First-principles data

Mo₂ReSi₆ in Fmmm by r²SCAN => formation energy -0.40 eV/atom
Y3Hf2N5 in C2/m by r²SCAN => volume 13.2 Å³/atom